DFT results

MgCdSi₂P₄ (I4̄) | PBEsol | electron effective mass: 0.41 m0